Computed values

Crystal & Symmetry & System & Functional & Result \\
\hline
Ag$_{3}$Al (11$\bar{2}$0) & No. 166 & 5.8 Å film & EAM (force field) & γ$_{surf}$ 1.10 J m-2 \\
Al$_{2}$B$_{4}$N$_{3}$P$_{3}$ & No. 21 & - & TASK & calculated largest gap near E$_{F}$ 0.738 eV; calculated ε(lowest unoccupied) − ε(highest occupied) 0.738 eV \\
Ni$_{2}$SiO$_{4}$ & No. 227 & Sc substituting for Ni, 1 in 16 & r2SCAN+rVV10 & total spin moment m$_{s}$ of the cell 29 μ_B; maximum site-projected spin moment 1.672 μ_B \\
LiMn$_{3}$S$_{4}$F$_{2}$ & No. 164 & Cl substituting for S (3-fold site), 1 in 12 & rVV10 & density of states within about 0.4 eV of the Fermi energy 0.410 states/eV per atom; spin polarization ratio near the Fermi energy 35.59 %; total spin moment m$_{s}$ of the cell 34.95 μ_B; maximum site-projected spin moment 4.022 μ_B \\